First-principles data

compound; symmetry; case; functional; remark; result
Mn2Pt6Ni; No. 69; -; GGA-PBEsol; "not the ground state; without LO-TO splitting"; highest zone-center phonon frequency 270 cm-1
V2Mn3CoSi2; R3m; neutral V-on-Co antisite, 32-atom cell; GGA-PBEsol; -; "density of states within about 0.4 eV of the Fermi level 0.620 states/eV per atom; spin polarisation near the Fermi level -3.36 %; net spin moment of the cell 1.29 μB; largest spin moment on one atom 0.438 μB"
Ag7Al; No. 139; (100) facet, slab thickness = 4.0 Å; PET-OMat-S (machine-learned potential); -; surface energy 0.85 J/m2
Ca2GaAl2; No. 12; (010) facet, slab thickness = 8.9 Å; r2SCAN+SOC; doubtful: it includes the strain energy of another functional's geometry; surface energy 0.94 J/m2
MgBe3Te4; No. 215; -; r²SCAN; -; volume 25.4 Å³/atom
Ni3AuO; Pm-3m; -; HSE; -; density of states within about 0.4 eV of the Fermi level 0.390 states/eV per atom
Ni4Zn3Ge; No. 139; -; MACE-MPA-0 (machine-learned potential); -; "elastic constant C44 89.67 GPa; Poisson's ratio (Hill average) 0.341; longitudinal speed of sound in a polycrystal 4.998 km/s; transverse speed of sound in a polycrystal 2.455 km/s; elastic Debye temperature 356.8 K"
Ca2LaAg2Ge2; -; (11-20) thin film, roughly 11 angstroms thick, using the ordered phase's crystallographic axes; r²SCAN; -; work function 3.25 eV